Calculated properties

Compound	Symmetry	Case	Functional	Result
TaPt3Se8	P-3m1	neutral Pt vacancy (site 1 of 2), 36-atom cell	HSE06+D3(BJ)	density of states within about 0.4 eV of the Fermi level 0.331 states/eV per atom
Y4SnPTe2	P2/m	neutral V(P), 32-atom cell	PBEsol	density of states within about 0.4 eV of the Fermi level 0.365 states/eV per atom
MgRh4ZnGa2	P4/mmm	Hg(Zn), 1 in 4	r²SCAN	density of states within about 0.4 eV of the Fermi level 0.299 states/eV per atom
Y3Au3Ag3InGa2	Imm2	-	r²SCAN	density of states within about 0.4 eV of the Fermi level 0.343 states/eV per atom; highest zone-centre vibration of the computed cell 182.9 cm⁻¹
Rb2OsF6	Fm-3m	neutral V(Os), 36-atom cell	r²SCAN	density of states within about 0.4 eV of the Fermi level 0.280 states/eV per atom; spin polarisation near the Fermi level 81.44 %; net spin moment of the cell 8 μB; largest spin moment on one atom 1.664 μB
Mo2Ru3Co2	P3m1	Ni(Co) (site 4 of 4), 8.33% Ni	PBEsol	density of states within about 0.4 eV of the Fermi level 1.061 states/eV per atom; spin polarisation near the Fermi level -8.07 %; net spin moment of the cell 11.95 μB; largest spin moment on one atom 1.598 μB
Zr5Mo	P-1	-	HSE06	density of states within about 0.4 eV of the Fermi level 0.956 states/eV per atom
Ti2W2C3	R3m	-	HSE06	density of states within about 0.4 eV of the Fermi level 0.296 states/eV per atom
FePd7	Fmmm	Pt(Pd) (next to 12 Pd), 1 in 28	HSE06	density of states within about 0.4 eV of the Fermi level 0.487 states/eV per atom; spin polarisation near the Fermi level -52.99 %; net spin moment of the cell 24.66 μB; largest spin moment on one atom 3.848 μB
AuCuIn	I4mm	Sn(In), 11.1% Sn	LDA	density of states within about 0.4 eV of the Fermi level 0.306 states/eV per atom
Cs4TlBi3	Pmm2	neutral F interstitial, 32-atom cell	HSE06	density of states within about 0.4 eV of the Fermi level 0.313 states/eV per atom
Ba2CuO3	Immm	Ru(Cu), 1 in 5	PBEsol	density of states within about 0.4 eV of the Fermi level 0.197 states/eV per atom; spin polarisation near the Fermi level -26.20 %; net spin moment of the cell 3.875 μB; largest spin moment on one atom 1.613 μB
TaRu5Al4	P4/mmm	Cu(Ru) (next to 4 Al, 6 Ru and 4 Ta), 1 in 20	r2SCAN+rVV10	density of states within about 0.4 eV of the Fermi level 0.503 states/eV per atom
Al5Ge	Cmmm	neutral Ge(Al) (site 3 of 3), 36-atom cell	EV93	density of states within about 0.4 eV of the Fermi level 0.402 states/eV per atom
TiCu3S4	I-42m	neutral V(Cu) (site 1 of 2), 32-atom cell	PBEsol	density of states within about 0.4 eV of the Fermi level 0.714 states/eV per atom
SrZn2Al5	Immm	Tl(Al) (7-fold site), 1 in 20	r2SCAN+D4+SOC	density of states within about 0.4 eV of the Fermi level 0.258 states/eV per atom